Simulation summary

C-type Dy2O3, Zr-for-Dy substitution, Wyckoff site 8a, x = 0, y = 0, z = 0 | r²SCAN with HSE06 band edges (remark: further charges may be stable; 4f levels left out) | transition level above valence band (+1/0) 4.52 eV | transition level below conduction band (+1/0) 0.96 eV
HgAg2GeS4 (I-42m), Ge vacancy | HSE (remark: further charges may be stable) | transition level above valence band (+2/0) 0.97 eV | transition level below conduction band (+2/0) 0.26 eV
YAuS2 (R-3m), F on S's site | HSE | transition level above valence band (+1/0) 1.93 eV | transition level below conduction band (+1/0) 0.83 eV | transition level above valence band (0/-1) 1.94 eV | transition level below conduction band (0/-1) 0.82 eV
IrSbTe (P213), Ir vacancy | HSE | transition level above valence band (0/-1) 0.67 eV | transition level below conduction band (0/-1) 0.59 eV | transition level above valence band (-1/-2) 0.70 eV | transition level below conduction band (-1/-2) 0.56 eV | transition level above valence band (-2/-3) 0.92 eV | transition level below conduction band (-2/-3) 0.34 eV
DyNaSe2 (R-3m), Na vacancy | HSE (remark: further charges may be stable; 4f levels left out) | transition level above valence band (0/-1) 0.06 eV | transition level below conduction band (0/-1) 2.56 eV
α-Al2O3 (R-3c), Ga on Al's site next to Si on Al's site | r²SCAN | transition level above valence band (+1/-1) 6.20 eV
wurtzite AlN (P63mc), Si on Al's site next to Si on Al's site | HSE (remark: at or just beyond a band edge in HSE06) | transition level above valence band (0/-2) 5.68 eV | transition level below conduction band (0/-2) -0.08 eV
HgCu2SiTe3Se (Cm), Se vacancy | HSE | transition level above valence band (0/-1) 0.67 eV | transition level below conduction band (0/-1) 0.04 eV